First-principles data

Compound & Space group & Case & Functional & Result & observed \\
\hline
BInPSb & Pmm2 & - & r²SCAN+D4 & density of states within about 0.2 eV of the Fermi energy 0.205 states/eV per atom & - \\
germanium selenide (GeSe) & P2$_1$/m & on the lattice of SnSe & CAM-B3LYP & calculated bandgap 3.64 eV & unstrained GeSe (orthorhombic, Pnma): band gap = 1.16 eV \\
Ag$_4$CaPd & F$\bar{4}$3m & +0.5% biaxial strain in the (111) plane & HSE06 & volume 19.8 A^3/atom & - \\
Ag$_3$CaSr$_2$ & P4/mmm & - & r2SCAN & phonon contribution to the basal-plane electrical resistivity at room temperature 17.44 μΩ cm; phonon resistivity ρ$_{ph}$ parallel to c at room temperature 21.10 μΩ cm; electron-phonon coupling constant λ 0.441; electronic mean free path at room temperature 7.604 nm & - \\